First-principles data

| Formula | Symmetry | Case | Method | Remark | Result |
|---|---|---|---|---|---|
| BSiPN4 | R3 | - | optPBE-vdW | - | incompressibility 205 GPa |
| Ta2Pd | I4/mmm | - | r²SCAN | - | min. optical phonon freq. at Γ (imag. as negative) 94.89 cm⁻¹ |
| ordered Zn₀.₅Cd₀.₅Se₀.₂₅S₀.₇₅ | P1 | - | OFR2 | - | average volume per atom 22 Å^3/atom |
| PdAlSn | F-43m | - | PET-OMAD-S (machine-learned potential) | - | incompressibility 97 GPa |
| SrCaAuBi | F-43m | - | PBEsol | doubtful: the gap is so narrow that the bands may be inverted | orientationally averaged effective hole mass (harmonic average) 0.134 m0 |
| NaZr2N3 | P-3m1 | - | PBEsol | - | average volume per atom 13 Å^3/atom |
| Rb₂AuBi | Cmcm | - | PBEsol | - | G_VRH 5.79 GPa; isotropic Young's modulus in the Voigt–Reuss–Hill (VRH) scheme 15.30 GPa; Voigt-Reuss-Hill Poisson ratio ν_VRH 0.322; longitudinal wave velocity of the polycrystalline aggregate 1.875 km/s; polycrystalline transverse sound velocity 0.961 km/s |
| ordered Ga₂S₂Te₀.₅Se₀.₅ | Imm2 | - | PBEsol+SOC | doubtful | orientationally averaged effective hole mass (harmonic average) 2.373 m0 |
| CaSnO₂S | P4mm | - | PBEsol | - | enthalpy of formation -1.9 eV atom⁻¹ |
| Hf₂CN₄ | P3̄m1 | -1% strain applied along the [0001] axis | DD-PBE0 | - | calculated E_gap 3.6 eV |
| V₅Ru | Cmmm | ε_biax = +1.5% in the (100) plane | HISS+SOC | - | average volume per atom 13 Å^3/atom |
| ScAlSi | Cmcm | - | r²SCAN | - | electron-phonon coupling strength λ 0.273; electron MFP at room temperature 12.73 nm |
| HfGeTe | P4/nmm | - | r²SCAN | doubtful: it includes the strain energy of another functional's geometry | enthalpy of formation -0.7 eV atom⁻¹ |
| Hf₃Zr₃As₃P₂N | Cm | - | r2SCAN+SOC | - | average volume per atom 18 Å^3/atom |
| Ba₂Mg | I4/mmm | - | r²SCAN | - | density of states within about 0.2 eV of the Fermi energy 1.104 states/eV per atom; Fermi velocity averaged over the Fermi surface 3.824 10⁵ m/s |
| ordered PbMgSe₀.₅S₀.₅Te | Pm | - | PBEsol | doubtful | static dielectric constant κ 38 |